{"formula": "Pb8MnFe2F24", "sg": "P21/c", "xc": "r2SCAN+U shifted to the HSE06 gap", "n∞": 1.78, "optical dielectric constant": 3.18, "n(589 nm)": 1.82, "optical anisotropy Δn in the long-wavelength limit": 0.034, "birefringence at a wavelength of 589 nm": 0.047, "reciprocal dispersive power": 25}
{"formula": "orthorhombic Ca3C3Cl2", "sg": "Cmcm", "xc": "r2SCAN shifted to the HSE06 gap", "n∞": 2.18, "optical dielectric constant": 4.77, "n(589 nm)": 2.43, "optical anisotropy Δn in the long-wavelength limit": 0.584, "birefringence at a wavelength of 589 nm": 0.999, "direct-transition absorption onset at α = 1 × 10⁴ cm⁻¹ [eV]": 2.30}
{"formula": "Sr2MnZrO6", "sg": "Fm-3m", "xc": "r2SCAN+U shifted to the HSE06 gap", "n∞": 2.17, "optical dielectric constant": 4.73, "n(589 nm)": 2.25, "reciprocal dispersive power": 20, "direct-transition absorption onset at α = 1 × 10⁴ cm⁻¹ [eV]": 3.88, "calculated absorption onset relative to the band gap [eV]": 0.51}
{"formula": "monoclinic Cr2InFeO8", "sg": "C2/m", "xc": "r2SCAN+U shifted to the HSE06 gap", "n∞": 3.30, "optical dielectric constant": 10.9, "n(589 nm)": 1.43, "optical anisotropy Δn in the long-wavelength limit": 1.026, "birefringence at a wavelength of 589 nm": 0.812, "direct-transition absorption onset at α = 1 × 10⁴ cm⁻¹ [eV]": 1.09}